Simulation summary

## Ga₃NiYGe in I4mm, No. 107
r²SCAN results
interband ε2 (0.5 eV): 78
interband ε2 (0.75 eV): 44
interband ε2 (1 eV): 29
interband ε2 (1.25 eV): 28
interband ε2 (1.5 eV): 28
interband ε2 (2 eV): 32

## FeMoP in Pnma, No. 62
r²SCAN results
states at the Fermi level: 0.37 per eV per atom

## Sr3Au3Sn in C2/m
r²SCAN results
states at the Fermi level per eV per atom of its element (Sr 4d): 0.48
states at the Fermi level per eV per atom of its element (Au 5d): 0.062
states at the Fermi level per eV per atom of its element (Sn 5s): 0.044
states at the Fermi level per eV per atom of its element (Sn 5p): 0.82

## Bi₂BaO₄ in R3̄m, No. 166
r2SCAN + spin-orbit coupling results
valence spin splitting: 0.00 meV
valence spin splitting coefficient α: 0.00 eV Å
conduction spin splitting: 0.00 meV
conduction spin splitting coefficient α: 0.00 eV Å

## Fe₂MgF₆ in Pnnm, No. 58
r2SCAN+U shifted to the HSE06 gap results
onset of direct absorption at 1 per μm: 6.06 eV
theoretical onset above band gap: 2.22 eV
onset of direct absorption at 10 per μm: 8.15 eV
direct absorption at 589 nm: 0.00 per μm
efficiency of an ideal solar cell 0.5 μm thick by direct absorption: 0.0 %

## ZnRu₄Nb₃ in I4/mmm, No. 139
r²SCAN results
permittivity at 633 nm (ε1): 18
permittivity at 633 nm (ε2): 38

## AgCo₃H₂P₃O₁₂ in C2/c, No. 15
r2SCAN+U results
field gradient Vzz (Ag): 7.82 ×10²¹ V/m²
field gradient's asymmetry (Ag): 0.65
field gradient Vzz (H): 1.48 ×10²¹ V/m²
field gradient's asymmetry (H): 0.31
quadrupole coupling size (H): 0.102 MHz
highest NQR line (H): 0.085 MHz

## BiCuEu in P6₃/mmc, No. 194
r2SCAN+rVV10 results
log moment slope with log volume: 0.01
hydrostatic bulk modulus: 46.9 GPa